Computed values

gaseous As4⁺, doublet, cation of: tetraarsenic / ωB97X-D3(BJ) / r_min(As–As bond): 2.359 angstrom / maximum As-As bond length: 2.572 angstrom